Computed values

At the DFT-r2SCAN level, the C interstitial at the coincidence interface between tetragonal MoSi2(110) and N-terminated TaN(0001) (WC structure) (one solute per 0.71 nm² of interface, lattice-matched at 4:9 surface cells with a 0.1° twist, mismatch strain of 2.8% and 2.5% taken up by TaN) (remark: not checked against measurements; an idealized interface, with no sites tried inside the TaN; the fracture surfaces are metastable; the host has moments that may be an artifact) shows a ΔEFS of an interstitial solute, bulk MoSi2 site to MoSi2 fracture surface (negative if bound) of -4.21 eV.
According to DFT-r2SCAN, interstitial C at the coincidence interface of tetragonal MoSi2(110) with Ti(0001) (one solute atom per 0.71 nm², matched at 4:9 surface cells, rotated by 0.1°, Ti strained by 2.8% and 2.5%) (remark: not checked against measurements; an idealized interface, with no sites tried inside the Ti; the conductor would break within itself first) has a ΔEFS of an interstitial solute, bulk MoSi2 site to MoSi2 fracture surface (negative if bound) of -4.27 eV.
According to DFT-r2SCAN, interstitial C at the coincidence interface of tetragonal MoSi2(110) with β-Si3N4(0001) (one solute per 0.53 nm² of interface, lattice-matched at 3:1 surface cells with a 29.9° twist, mismatch strain of 3.1% and 2.8% taken up by Si3N4) (remark: not checked against measurements; an idealized interface, with no sites tried inside the Si3N4; the fracture surfaces are metastable) has a ΔEFS of an interstitial solute, bulk MoSi2 site to MoSi2 fracture surface (negative if bound) of -4.03 eV.
At the DFT-r2SCAN level, the H interstitial at the coincidence-lattice interface between tetragonal MoSi2(110) and Si-terminated 3C-SiC(111) (one solute per 0.71 nm² of interface, lattice-matched at 4:9 surface cells with a 0.1° twist, mismatch strain of -2% and -2.3% taken up by SiC) (remark: not checked against measurements; an idealized interface, with no sites tried inside the SiC; includes a transfer of charge that parted faces wouldn't have) shows a fracture-surface segregation energy of an interstitial solute relative to bulk MoSi2, solute on the SiC side (negative if bound) of -2.83 eV.
According to DFT-r2SCAN, interstitial C at the coincidence interface of tetragonal MoSi2(110) with N-terminated wurtzite AlN(000-1) (one solute atom per 0.71 nm², matched at 4:9 surface cells, rotated by 0.1°, AlN strained by -2.8% and -3.1%) (remark: not checked against measurements; an idealized interface, with no sites tried inside the AlN; the fracture surfaces are metastable; the conductor would break within itself first) has a ΔEFS of an interstitial solute, bulk MoSi2 site to MoSi2 fracture surface (negative if bound) of -5.31 eV.
At the r2SCAN+rVV10 level, interstitial O at the coincidence interface of tetragonal MoSi2(110) with two sheets of graphene (one solute atom in 0.71 nm², cells matched 4:13 at the surfaces, in-plane twist 13.9°, graphene strains 2.1% and 1.8%) (remark: not checked against measurements; an idealized interface, with no sites tried inside the graphene) shows a ΔEFS of an interstitial solute, bulk MoSi2 site to MoSi2 fracture surface (negative if bound) of -4.78 eV.
At the DFT-r2SCAN level, tetragonal-phase MoSi2(110) / TiN(111) (N-terminated) coincidence interface containing interstitial O (one solute per 0.71 nm² of interface, lattice-matched at 4:9 surface cells with a 0.1° twist, mismatch strain of 0.9% and 0.6% taken up by TiN) (remark: not checked against measurements; an idealized interface, with no sites tried inside the TiN; the fracture surfaces are metastable) shows a fracture-surface segregation energy of an interstitial solute relative to bulk MoSi2, solute on the TiN side (negative if bound) of -1.89 eV.